Mg2Au3Bi [P4/mmm] by PBEsol -> lowest Γ-point phonon frequency excluding acoustic modes (imaginary reported as negative) 21.97 cm^-1
Y3NiGa3Sn2 [P-62m], (10-10) face, thickness t = 12.4 Å by HSE03 (remark: doubtful: it includes the strain energy of another functional's geometry) -> surface energy σ 0.85 J/m2